Rh<sub>2</sub>Si [Pnma, orthorhombic] (Si excess of 0.2 at.%) was studied in r2SCAN + dilute-defect thermodynamics (remark: this method missed its lab check on diffusion in compounds; a lower path may exist), where its Q<sub>eff</sub> ∥ a (300 °C, Rh antisite-vacancy pair, formation + migration) equals 9.88 eV and its effective E<sub>a</sub> of diffusion by the divacancy mechanism at 300 °C, a direction, sum of formation and migration energies equals 4.96 eV.